Simulation summary

HfTi2ZrO8 (space group P422) by HSE06 hybrid DFT (remark: doubtful: it includes the strain energy of another functional's geometry) → excess enthalpy over a mechanical mixture of P-42m Hf3ZrO8 and P-42m Ti3ZrO8 -50.34 meV atom⁻¹
Hf2TiZrO8 (space group P-42m, no. 111) by MACE-MPA-0 (machine-learned potential) (remark: doubtful: the cell and its end members may not have kept one structure) → excess enthalpy over a mechanical mixture of P-42m Hf3ZrO8 and P-42m Ti3ZrO8 -32.08 meV atom⁻¹